Calculated properties

DFT (LDA) predicts that orthorhombic ordered Sc₀.₆In₀.₂Al₀.₂N (No. 44) (under biaxial strain of +1.5% in the (001) plane, other dimensions fixed) has a computed electronic band gap of 1.00 eV. MACE-MPA-0 (machine-learned potential) predicts that RuCoCuAl (F-43m) has a ΔE_f of -0.12 eV atom⁻¹. DFT (PBE) gives wurtzite AlN (P63mc) (+3.6% uniaxial strain along [11-20], other dimensions held) an average nearest-neighbor distance of 1.919 Å, a minimum distance from N to its nearest neighbors of 1.919 Å and a longest N bond length in the first coordination shell of 1.934 Å. DFT (PBE) gives Ba2ZnBiSb (Ima2) a unit-cell parameter a of 7.135 Å, a lattice parameter b of 14.43 Å, a c-axis length of 7.341 Å, a ρ of 5.894 g/cm³, an average nearest-neighbor distance of 3.070 Å and a minimum distance from Bi to its nearest neighbors of 2.887 Å.